First-principles data

| Formula | Case | Theory | Remark | IE_v [eV] | Adiabatic ionization energy [eV] |
|---|---|---|---|---|---|
| gaseous Sc(NH2)3 | name: triamidoscandium | r2SCAN-D4//ωB97X-D3(BJ) | not checked against measurements | 8.13 | 7.95 |
| gaseous Hf(NMe2)(OMe) | name: (dimethylamido)(methoxo)hafnium | PBE0-D3(BJ)//ωB97X-D3(BJ) | not checked against measurements | 6.10 | 5.74 |